Relaxed structures from a DFT study of MoO2Cl adsorbed on Si-terminated Mo3Si(110) precovered with 11.8 O per nm²

They can include metastable forms and reference structures, such as a clean host or a free molecule. Learned potentials proposed many of the starting structures, and made any amorphous part.

A slab (ClMo49O18Si24), relaxed in rev-vdW-DF2 with the first 32 atoms held:
92
Lattice="11.9807 0 0 -3.9936 11.2955 0 0 0 22.5" pbc="T T F"
Si 5.99 0 6
Si 9.984 1.412 6
Si 1.997 2.824 6
Si 5.99 4.236 6
Si -1.997 5.648 6
Si 1.997 7.06 6
Si 5.99 8.472 6
Si -1.997 9.884 6
Mo 0.499 0.706 6.865
Mo 3.494 0.706 6.865
Mo -0.499 3.53 6.865
Mo 8.486 3.53 6.865
Mo 4.493 6.354 6.865
Mo 7.488 6.354 6.865
Mo 0.499 9.178 6.865
Mo 3.494 9.178 6.865
Mo 7.987 0.706 7.729
Mo 5.99 2.118 7.729
Mo 3.994 3.53 7.729
Mo 1.997 4.942 7.729
Mo 0 6.354 7.729
Mo -1.997 7.766 7.729
Mo 7.987 9.178 7.729
Mo 5.99 10.589 7.729
Mo 1.498 2.118 8.594
Mo 10.483 2.118 8.594
Mo 6.489 4.942 8.594
Mo 9.485 4.942 8.594
Mo 2.496 7.766 8.594
Mo 5.491 7.766 8.594
Mo -1.498 10.589 8.594
Mo 1.498 10.589 8.594
Si 3.955 1.443 9.443
Si 0.041 4.242 9.412
Si 0.037 0.011 9.47
Si 7.96 2.838 9.471
Si 3.978 5.662 9.467
Si 7.981 7.065 9.481
Si 0.038 8.431 9.472
Si 3.974 9.889 9.496
Mo 6.476 0.737 10.288
Mo 9.41 0.679 10.34
Mo 5.478 3.493 10.295
Mo -1.502 6.41 10.294
Mo 2.513 3.564 10.363
Mo 1.482 6.305 10.393
Mo -2.518 9.146 10.355
Mo 6.521 9.257 10.358
Mo 10.003 3.58 11.002
Mo 0.01 10.576 11.028
Mo -0.042 2.097 11.105
Mo 6.016 6.305 11.136
Mo 4.073 7.788 11.18
Mo 7.992 4.943 11.344
Mo 2.018 9.211 11.33
Mo 2.077 0.707 11.355
Mo 0.277 4.862 12.047
Mo 7.471 2.027 12.057
Mo 4.574 2.078 12.051
Mo 3.721 4.985 12.096
Mo -0.597 7.722 12.111
Mo 8.525 7.734 12.123
Mo 7.537 10.765 12.088
Mo 4.549 10.712 12.202
Si 1.949 3.073 12.777
Si 2.177 6.958 12.755
Si 6.136 8.588 12.84
O 11.402 1.394 13.08
O 7.38 3.785 13.139
O 2.687 10.171 13.136
O -2.624 11.011 13.131
O 2.798 1.743 13.19
Si 9.991 2.265 13.209
O 8.7 5.922 13.162
O 1.149 8.131 13.229
Si 5.997 4.623 13.284
Si 10.015 4.92 13.309
Si -1.261 10.065 13.256
Si 1.27 11.041 13.259
O 8.741 1.194 13.512
O 5.854 1.284 13.492
O 4.666 3.645 13.479
O -0.704 5.997 13.511
O 6.087 10.156 13.522
O -1.89 8.549 13.56
O 0.985 3.933 13.744
O 2.914 6.041 13.928
Mo 4.798 6.857 13.856
O 9.981 3.569 14.285
O 0.001 10.567 14.258
O 6.003 5.631 14.61
Cl 4.077 8.36 15.434

A slab (ClMo49O18Si24), relaxed in rev-vdW-DF2 with the first 32 atoms held:
92
Lattice="11.9807 0 0 -3.9936 11.2955 0 0 0 22.5" pbc="T T F"
Si 5.99 0 6
Si 9.984 1.412 6
Si 1.997 2.824 6
Si 5.99 4.236 6
Si -1.997 5.648 6
Si 1.997 7.06 6
Si 5.99 8.472 6
Si -1.997 9.884 6
Mo 0.499 0.706 6.865
Mo 3.494 0.706 6.865
Mo -0.499 3.53 6.865
Mo 8.486 3.53 6.865
Mo 4.493 6.354 6.865
Mo 7.488 6.354 6.865
Mo 0.499 9.178 6.865
Mo 3.494 9.178 6.865
Mo 7.987 0.706 7.729
Mo 5.99 2.118 7.729
Mo 3.994 3.53 7.729
Mo 1.997 4.942 7.729
Mo 0 6.354 7.729
Mo -1.997 7.766 7.729
Mo 7.987 9.178 7.729
Mo 5.99 10.589 7.729
Mo 1.498 2.118 8.594
Mo 10.483 2.118 8.594
Mo 6.489 4.942 8.594
Mo 9.485 4.942 8.594
Mo 2.496 7.766 8.594
Mo 5.491 7.766 8.594
Mo -1.498 10.589 8.594
Mo 1.498 10.589 8.594
Si 3.958 1.438 9.44
Si 0.03 4.226 9.409
Si 0.032 0.048 9.521
Si 7.958 2.831 9.462
Si 3.996 5.663 9.475
Si 7.983 7.057 9.476
Si 0.02 8.441 9.466
Si 3.979 9.886 9.507
Mo 6.477 0.731 10.282
Mo 9.431 0.674 10.34
Mo 5.483 3.502 10.289
Mo 2.517 3.57 10.323
Mo 1.496 6.338 10.329
Mo -1.495 6.393 10.302
Mo -2.525 9.137 10.352
Mo 6.527 9.239 10.354
Mo 9.966 3.537 11.012
Mo 0.004 10.575 11.023
Mo 6.028 6.295 11.158
Mo 4.059 7.76 11.188
Mo -0.044 2.17 11.326
Mo 7.996 4.936 11.346
Mo 2.022 9.203 11.331
Mo 2.079 0.716 11.385
Mo 0.286 4.96 11.947
Mo 4.592 2.061 12.033
Mo 7.459 2.015 12.056
Mo 3.65 4.945 12.13
Mo -0.584 7.725 12.097
Mo 8.535 7.729 12.123
Mo 7.523 10.69 12.105
Mo 4.524 10.675 12.182
Si 2.13 3.138 12.817
Si 2.159 6.942 12.756
Si 6.118 8.545 12.833
O 11.244 1.227 13.086
O 7.393 3.78 13.136
O 2.682 10.155 13.142
O -2.63 11.009 13.139
O 2.842 1.719 13.197
Si 9.908 2.213 13.236
O 0.565 3.303 13.218
O 8.741 5.906 13.157
O 1.145 8.134 13.214
Si -1.26 10.067 13.25
Si 6.01 4.626 13.265
Si 10.041 4.878 13.304
Si 1.264 11.025 13.254
O 8.656 1.15 13.533
O 5.849 1.27 13.48
O 4.711 3.617 13.476
O -0.649 5.919 13.542
O -1.873 8.541 13.548
O 6.038 10.105 13.514
Mo 4.789 6.836 13.876
O 2.895 6.085 13.977
O 9.96 3.528 14.292
O 0 10.556 14.261
O 6.002 5.608 14.614
Cl 4.168 8.348 15.486

A slab (ClMo49O18Si24), relaxed in rev-vdW-DF2 with the first 32 atoms held:
92
Lattice="11.9807 0 0 -3.9936 11.2955 0 0 0 22.5" pbc="T T F"
Si 5.99 0 6
Si 9.984 1.412 6
Si 1.997 2.824 6
Si 5.99 4.236 6
Si -1.997 5.648 6
Si 1.997 7.06 6
Si 5.99 8.472 6
Si -1.997 9.884 6
Mo 0.499 0.706 6.865
Mo 3.494 0.706 6.865
Mo -0.499 3.53 6.865
Mo 8.486 3.53 6.865
Mo 4.493 6.354 6.865
Mo 7.488 6.354 6.865
Mo 0.499 9.178 6.865
Mo 3.494 9.178 6.865
Mo 7.987 0.706 7.729
Mo 5.99 2.118 7.729
Mo 3.994 3.53 7.729
Mo 1.997 4.942 7.729
Mo 0 6.354 7.729
Mo -1.997 7.766 7.729
Mo 7.987 9.178 7.729
Mo 5.99 10.589 7.729
Mo 1.498 2.118 8.594
Mo 10.483 2.118 8.594
Mo 6.489 4.942 8.594
Mo 9.485 4.942 8.594
Mo 2.496 7.766 8.594
Mo 5.491 7.766 8.594
Mo -1.498 10.589 8.594
Mo 1.498 10.589 8.594
Si 0.025 4.267 9.4
Si -3.949 11.265 9.402
Si 3.963 1.34 9.486
Si 7.962 2.844 9.465
Si 3.975 5.627 9.459
Si 7.979 7.033 9.453
Si 0.016 8.493 9.49
Si 3.99 9.923 9.47
Mo 9.471 0.703 10.306
Mo 2.532 3.547 10.332
Mo 5.425 3.495 10.328
Mo 1.488 6.301 10.306
Mo -1.479 6.398 10.312
Mo 6.508 9.221 10.313
Mo 6.513 0.779 10.402
Mo -2.555 9.115 10.427
Mo 0.016 2.114 10.98
Mo 10.044 3.583 11.044
Mo 5.967 6.226 11.144
Mo 4.056 7.723 11.116
Mo 2.106 9.291 11.203
Mo 7.992 4.882 11.324
Mo 1.909 0.685 11.376
Mo -0.002 10.479 11.393
Mo 4.302 2.123 12.023
Mo 0.439 4.894 11.999
Mo 7.417 10.777 11.966
Mo -0.322 7.607 12.078
Mo 8.338 7.598 12.144
Mo 7.694 2.066 12.169
Mo 4.686 10.665 12.151
Mo 3.38 4.894 12.279
Si 2.06 7.213 12.65
Si 6.032 8.481 12.766
Si 6.168 0.206 13.063
O 4.532 0.284 13.082
O 2.564 1.694 13.125
O 7.343 3.828 13.1
O 8.695 5.872 13.114
Si -2.234 9.492 13.059
Si 1.195 2.598 13.204
Si 5.875 4.542 13.212
O -0.602 9.373 13.2
O 2.798 10.005 13.202
O -2.873 10.992 13.181
Si 10.087 5.005 13.281
O 9.283 1.207 13.409
Si 10.426 2.403 13.402
O 4.573 3.536 13.511
O 1.704 4.145 13.522
O 6.179 10.016 13.477
O -0.632 6.037 13.563
O 6.799 1.417 13.909
O 2.799 6.455 13.934
Mo 4.756 6.815 13.893
O 8.912 8.381 13.907
O -0.067 2.064 14.133
O 9.961 3.741 14.324
O 5.894 5.509 14.585
Cl 4.491 8.313 15.597

A slab (Mo48O16Si24), relaxed in rev-vdW-DF2 with the first 32 atoms held:
88
Lattice="11.9807 0 0 -3.9936 11.2955 0 0 0 22.5" pbc="T T F"
Si 5.99 0 6
Si 9.984 1.412 6
Si 1.997 2.824 6
Si 5.99 4.236 6
Si -1.997 5.648 6
Si 1.997 7.06 6
Si 5.99 8.472 6
Si -1.997 9.884 6
Mo 0.499 0.706 6.865
Mo 3.494 0.706 6.865
Mo -0.499 3.53 6.865
Mo 8.486 3.53 6.865
Mo 4.493 6.354 6.865
Mo 7.488 6.354 6.865
Mo 0.499 9.178 6.865
Mo 3.494 9.178 6.865
Mo 7.987 0.706 7.729
Mo 5.99 2.118 7.729
Mo 3.994 3.53 7.729
Mo 1.997 4.942 7.729
Mo 0 6.354 7.729
Mo -1.997 7.766 7.729
Mo 7.987 9.178 7.729
Mo 5.99 10.589 7.729
Mo 1.498 2.118 8.594
Mo 10.483 2.118 8.594
Mo 6.489 4.942 8.594
Mo 9.485 4.942 8.594
Mo 2.496 7.766 8.594
Mo 5.491 7.766 8.594
Mo -1.498 10.589 8.594
Mo 1.498 10.589 8.594
Si 0.04 4.225 9.429
Si 3.985 5.634 9.427
Si 0.043 0.009 9.477
Si 3.961 1.442 9.469
Si 7.956 2.809 9.482
Si 7.972 7.08 9.468
Si 0.038 8.441 9.476
Si 3.959 9.9 9.5
Mo 6.48 0.747 10.35
Mo 9.41 0.662 10.349
Mo 5.495 3.491 10.324
Mo 1.459 6.306 10.319
Mo -1.465 6.389 10.3
Mo 6.523 9.267 10.309
Mo 2.511 3.562 10.395
Mo -2.514 9.131 10.358
Mo 9.99 3.543 11
Mo 0.01 10.557 11.043
Mo -0.058 2.059 11.128
Mo 8.053 4.982 11.149
Mo 4.022 7.768 11.11
Mo 5.992 6.33 11.156
Mo 2.048 0.663 11.358
Mo 2.019 9.149 11.406
Mo 3.672 5.07 12.021
Mo 4.544 2.081 12.1
Mo 0.355 4.896 12.067
Mo -0.575 7.679 12.12
Mo 8.52 7.661 12.093
Mo 7.495 10.683 12.117
Mo 7.467 2.071 12.178
Mo 4.537 10.656 12.196
Si 6.125 8.421 12.712
Si 1.927 3.03 12.792
Si 6.015 4.293 12.842
Si 2.203 6.804 12.79
O 11.385 1.323 13.087
O 8.674 5.823 13.104
O -2.64 10.953 13.138
O 2.787 1.705 13.204
Si 9.984 2.211 13.226
O 1.221 8.063 13.213
O 2.671 10.139 13.2
Si 10.018 4.868 13.271
Si -1.277 10.01 13.258
Si 1.247 11.006 13.297
O 8.761 1.114 13.542
O 4.547 3.847 13.518
O -0.726 5.974 13.515
O 5.766 1.26 13.566
O 7.239 3.574 13.606
O -1.89 8.487 13.557
O 5.981 9.872 13.567
O 0.977 3.847 13.789
O 10.012 3.53 14.27
O -0.026 10.5 14.276
